With r2SCAN, we obtain for Sr$_\text{Pt}^{0}$ in PtCa$_{3}$Sr in Pm$\bar{3}$m (40-atom cell) a mean outward shift of the defect site's first shell of neighbours of 0.242 Å and a largest shift of a host atom of 0.242 Å.
Calculations on Mn substituting for Mg (next to 4 Ir, 4 Li and 6 Mg) in Li2MgIr in P-43m (1 in 8) with HSE06 yield a density of states within about 0.4 eV of the Fermi level of 0.264 states/eV per atom, a spin polarisation near the Fermi level of 1.75 %, a net spin moment of the cell of 4.497 μB and a largest spin moment on one atom of 4.298 μB.